{"compound": "indium gallium zinc oxide (ZnInGaO4)", "space_group": "R3m", "system": "silver substitutional on gallium, ordered model, neutral, 1e20 defects/cm³", "method": "HSE06 (partly with r2SCAN force constants) + T-matrix and Boltzmann transport", "remark": "the same calculation in r2SCAN missed its lab check; the real, disordered material conducts heat much less well", "mean phonon relaxation rate due to defect scattering at 0.5 THz [ns⁻¹]": 0.021, "mean phonon relaxation rate due to defect scattering at 1 THz [ns⁻¹]": 0.34, "mean phonon relaxation rate due to defect scattering at 1.5 THz [ns⁻¹]": 2.3, "mean phonon relaxation rate due to defect scattering at 2 THz [ns⁻¹]": 22, "mean phonon relaxation rate due to defect scattering at 3 THz [ns⁻¹]": 59, "mean phonon relaxation rate due to defect scattering at 4 THz [ns⁻¹]": 60}
{"compound": "B3 aluminum antimonide", "system": "zirconium substitutional on aluminum, charge +1, no free-carrier scattering, 1e20 defects/cm³", "method": "PBEsol (partly with r2SCAN force constants) + T-matrix and Boltzmann transport", "remark": "the same calculation in r2SCAN missed its lab check on dopants that give free carriers; the defect's scattering is probably a little low", "mean phonon relaxation rate due to defect scattering at 0.5 THz [ns⁻¹]": 0.39, "mean phonon relaxation rate due to defect scattering at 1 THz [ns⁻¹]": 17, "mean phonon relaxation rate due to defect scattering at 1.5 THz [ns⁻¹]": 130, "mean phonon relaxation rate due to defect scattering at 2 THz [ns⁻¹]": 71, "mean phonon relaxation rate due to defect scattering at 3 THz [ns⁻¹]": 17}
{"compound": "monoclinic ZrO2", "space_group": "P21/c", "system": "Fe on Zr's site, charge -1, 5 unpaired electrons, no free-carrier scattering, 1e20 defects/cm³", "method": "r2SCAN + T-matrix and Boltzmann transport", "remark": "this method missed its lab check on dopants that give free carriers; the defect's scattering is probably a little low; leaves out scattering by the defect's spin or reorientation; the host's anharmonic force constants fit less well than usual", "mean phonon relaxation rate due to defect scattering at 1.5 THz [ns⁻¹]": 4.1, "mean phonon relaxation rate due to defect scattering at 2 THz [ns⁻¹]": 19, "mean phonon relaxation rate due to defect scattering at 3 THz [ns⁻¹]": 81, "mean phonon relaxation rate due to defect scattering at 4 THz [ns⁻¹]": 63, "mean phonon relaxation rate due to defect scattering at 6 THz [ns⁻¹]": 65, "mean phonon relaxation rate due to defect scattering at 8 THz [ns⁻¹]": 81}
{"compound": "cubic boron nitride", "system": "molybdenum interstitial defect, neutral, 1e20 defects/cm³", "method": "r2SCAN + T-matrix and Boltzmann transport", "remark": "this method missed its lab check", "mean phonon relaxation rate due to defect scattering at 3 THz [ns⁻¹]": 6.6, "mean phonon relaxation rate due to defect scattering at 4 THz [ns⁻¹]": 34, "mean phonon relaxation rate due to defect scattering at 6 THz [ns⁻¹]": 810, "mean phonon relaxation rate due to defect scattering at 8 THz [ns⁻¹]": 500, "mean phonon relaxation rate due to defect scattering at 12 THz [ns⁻¹]": 360, "mean phonon relaxation rate due to defect scattering at 16 THz [ns⁻¹]": 270}